Simulation summary

WC gives Pt₂NiGa (P4/mmm) a mean atomic volume of 14 Å³ per atom.
r2SCAN predicts that Rb₂MgF₂I₂ (I4/mmm) has a mean atomic volume of 27 Å³ per atom.